1. trigonal Al₃As₂InP₂ (P3m1): PET-MAD-S 1.6 (machine-learned potential) (remark: without LO-TO splitting) ω_max(Γ) 437 cm-1
2. rhombohedral HfIn₂N₂ (R-3m): HSE06+D3(BJ) (remark: without LO-TO splitting) ω_max(Γ) 611 cm-1
3. trigonal KSTl (P3m1): r2SCAN formation energy per atom -0.86 eV/atom
4. tetragonal BN₂Na₂Rb (I4/mmm): WC formation energy per atom -0.53 eV/atom
5. rhombohedral AsGa₄PSb₂ (R3m), at 6 GPa: SevenNet-l3i5 (machine-learned potential) volume 23.5 Å^3/atom
6. cubic mercuric peroxide (Pa-3): LDA lowest q = 0 optical phonon frequency ν_opt (minus sign if imaginary) 32.09 cm-1
7. cubic Cu₄InZr (F-43m): optB88-vdW volume 15.0 Å^3/atom
8. monoclinic Al₄Ge₄Sc₃Y (Cm): HSE06 average DOS within approximately ±0.4 eV of the Fermi level 0.263 states/eV per atom
9. orthorhombic ordered In₀.₅Al₀.₅S (Ima2): PBEsol direction-averaged optical dielectric constant 8.857, static refractive index n(0) averaged over directions 2.976
10. trigonal AlFHgS (P3m1): rVV10 (remark: doubtful) hole effective mass mh* harmonically averaged over directions 0.706 m_0
11. tetragonal CdK₂O₄Zr (I-4), cell parameters taken from K₂CdTiO₄: GW (G0W0 from HSE06) calculated Eg^dir 5.594 eV
12. trigonal Fe₂Hf₃MnSb₆ (P-31m): LAK average DOS within approximately ±0.4 eV of the Fermi level 0.421 states/eV per atom